Compound  Case  Functional  Remark  Electronic reaction energy [eV]  Reaction free energy with each gas at 1 bar (200 °C) [eV]  Reaction free energy with each gas at 1 bar (300 °C) [eV]  Reaction free energy with each gas at 1 bar (400 °C) [eV]
reaction Cu(P(CH3)3)Cp(g) + 2 [AlH(CH3)2]2(g) → CuAl(s) + Al(CH3)2Cp(g) + 2 Al(CH3)3(g) + P(CH3)3(g) + 2 H2(g)  -  rev-vdW-DF2  this method missed its lab check, putting depositions too far uphill  0.20  -1.93  -2.33  -2.73
reaction Ti(N(CH3)2)3Cp(g) + 1/2 Si2H6(g) → TiSi(s) + 3 CH3NCH2(g) + 5/2 C2H4(g) + 1/2 H2(g)  -  RPBE//rev-vdW-DF2  this method missed its lab check, putting depositions too far uphill  2.65  -0.95  -1.64  -2.33
reaction Mo((CH3)3CN)2(N(CH3)2)2(g) + 2 SiH2I2(g) → MoSi2(s) + 2 CH3C(CH2)CH3(g) + 2 CH3NCH2(g) + 4 H2(g) + 2 I2(g) + N2(g)  -  r²SCAN+rVV10//rev-vdW-DF2  this method missed its lab check, putting depositions too far uphill  5.53  -0.41  -1.47  -2.53
reaction Ni(s) + H2O2(g) → NiO(s) + H2O(g)  -  rev-vdW-DF2  not checked against measurements  -2.51  -2.45  -2.43  -2.41
reaction Ni(CH2CHCH2)Cp(g) + 21 O3(g) → Ni(s) + 8 CO2(g) + 21 O2(g) + 5 H2O(g)  -  r²SCAN+rVV10//rev-vdW-DF2  this method missed its lab check, putting depositions too far uphill  -82.38  -90.13  -91.84  -93.50
the reaction 1/2 [CoCl2]2(g) + 5/4 Si2H6(g) → CoSi2(s) + 1/2 SiCl4(g) + 15/4 H2(g)  -  r²SCAN+rVV10//rev-vdW-DF2  this method missed its lab check, putting depositions too far uphill  -3.64  -4.65  -4.83  -5.01
reaction Pt(CH3)3Cp(g) + CH3CH(CH3)OH(g) → Pt(s) + CH3C(CH3)O(g) + 4 C2H2(g) + 4 H2(g)  -  optB88-vdW//rev-vdW-DF2  this method missed its lab check, putting depositions too far uphill  9.11  3.28  2.30  1.31
reaction Ru(EtCp)2(g) + 31/3 O3(g) → Ru(s) + 14 CO2(g) + 6 H2(g) + 3 H2O(g)  -  rev-vdW-DF2  this method missed its lab check, putting depositions too far uphill  -75.10  -83.01  -84.52  -86.03
reaction 5/3 AlH3(N(CH3)3)(g) + WBr5(g) → W(s) + 5/3 AlBr3(g) + 5/3 N(CH3)3(g) + 5/2 H2(g)  -  r²SCAN+rVV10//rev-vdW-DF2  this method missed its lab check, putting depositions too far uphill  -4.16  -6.17  -6.56  -6.95
reaction Ru(EtCp)2(g) + AlH(CH3)2(g) → RuAl(s) + 14/3 CH3CCH(g) + 5/12 C2H4(g) + 7/6 CH4(g)  -  r²SCAN+rVV10//rev-vdW-DF2  this method missed its lab check, putting depositions too far uphill  6.66  2.91  2.19  1.48
reaction TiCpCl3(g) + 7/2 SiH3CH3(g) → TiSi2(s) + 17/6 CH3CCH(g) + 3/2 SiCl2(g) + 22/3 H2(g)  -  rev-vdW-DF2  this method missed its lab check, putting depositions too far uphill  9.32  4.14  3.23  2.30
reaction 1/2 [RhCl(CO)2]2(g) + 1/2 H2O2(g) → Rh(s) + 2 CO(g) + 1/2 O2(g) + HCl(g)  -  r²SCAN+rVV10//rev-vdW-DF2  this method missed its lab check, putting depositions too far uphill  2.48  0.62  0.28  -0.06
reaction 2 MoCl4(g) + 8/3 (CH3)3CNH2(g) → Mo2N(s) + 8/3 CH3C(CH2)CH3(g) + 5/6 N2(g) + 8 HCl(g)  -  r²SCAN+rVV10//rev-vdW-DF2  this method missed its lab check, putting depositions too far uphill  5.26  -0.13  -1.04  -1.95
reaction Ni(EtCp)2(g) + H2(g) + 2 SiH4(g) → NiSi2(s) + 7 C2H4(g)  -  r²SCAN+rVV10//rev-vdW-DF2  this method missed its lab check, putting depositions too far uphill  0.26  -1.86  -2.37  -2.88
reaction ZrBr4(g) + 13/3 [Al(CH3)2Cl]2(g) → ZrAl3(s) + 13/3 Al(CH3)Cl2(g) + 4/3 AlBr3(g) + 13 CH3(g)  -  r²SCAN+rVV10//rev-vdW-DF2  this method missed its lab check, putting depositions too far uphill  27.68  16.90  14.97  13.05
the reaction 2 NiCp(NO)(g) + 3/2 [AlCl3]2(g) + 15/2 H2(g) → Ni2Al3(s) + 2 CpH(g) + N2(g) + 9 HCl(g) + 2 H2O(g)  -  rev-vdW-DF2  this method missed its lab check, putting depositions too far uphill  3.08  1.02  0.51  0.02
Ir(CH2CHCH2)(CO)3 + H2O reaction Ir(CH2CHCH2)(CO)3(g) + 6 H2O(g) → Ir(s) + 3 CO2(g) + 3 CO(g) + 17/2 H2(g)  -  r²SCAN+rVV10//rev-vdW-DF2  this method missed its lab check, putting depositions too far uphill  5.29  -0.46  -1.31  -2.19
reaction Cu(hfac)(cod)(g) + Al(CH3)3(g) → Cu(s) + Al(hfac)(CH3)2(g) + cod(g) + CH3(g)  cod: 1,5-cyclooctadiene, hfac: hexafluoroacetylacetonate  rev-vdW-DF2  this method missed its lab check, putting depositions too far uphill  -0.15  -0.90  -1.04  -1.18
reaction Mo((CH3)3CN)2(N(CH3)2)2(g) + N2H4(g) → MoN(s) + 2 CH3C(CH2)CH3(g) + 4 HCN(g) + 7 H2(g) + 1/2 N2(g)  -  RPBE//rev-vdW-DF2  this method missed its lab check, putting depositions too far uphill  6.32  -3.24  -4.83  -6.43
reaction 23/2 NiAl(s) + Ni(iPr-amd)2(g) → 5/2 Ni5Al3(s) + 4 AlN(s) + 15/2 C(s) + 17/2 CH4(g)  iPr-amd: N,N'-diisopropylacetamidinate  rev-vdW-DF2  this method missed its lab check, putting depositions too far uphill  -12.91  -17.78  -18.63  -19.46
reaction 5 Mo(CO)6(g) + 3/2 Si2Cl6(g) + 9/2 H2(g) → Mo5Si3(s) + 30 CO(g) + 9 HCl(g)  -  optB88-vdW//rev-vdW-DF2  this method missed its lab check, putting depositions too far uphill  29.69  8.74  4.72  0.77
reaction Co(iPr-amd)2(g) + 24 H2O(g) → Co(s) + 12 CO2(g) + 4 HCN(g) + 39 H2(g)  iPr-amd: N,N'-diisopropylacetamidinate  RPBE//rev-vdW-DF2  this method missed its lab check, putting depositions too far uphill  18.59  -5.92  -9.46  -13.10
reaction TiI4(g) + N2H4(g) → TiN(s) + 1/2 N2(g) + 4 HI(g)  -  rev-vdW-DF2  this method missed its lab check, putting depositions too far uphill  0.46  -1.59  -1.90  -2.20
reaction Cu(hfac)(cod)(g) + 3/2 [AlI3]2(g) + 7/2 H2(g) → CuAl2(s) + Al(hfac)I2(g) + cod(g) + 7 HI(g)  cod: 1,5-cyclooctadiene, hfac: hexafluoroacetylacetonate  RPBE//rev-vdW-DF2  this method missed its lab check, putting depositions too far uphill  4.90  2.45  2.00  1.55
ScI3(g) + 5/2 SiH2Cl2(g) → ScSi(s) + 3/2 SiI2(g) + 5 HCl(g)  -  RPBE//rev-vdW-DF2  this method missed its lab check, putting depositions too far uphill  6.03  4.12  3.75  3.38